Simulation summary

ordered Mg0.375Cd0.125Zn0.5O [P3m1, #156], neutral vacant magnesium site (site 1 of 3), 48-atom supercell, referenced to the pure elements
functional: SevenNet-0 (machine-learned potential)
formation energy E_f: 7.20 eV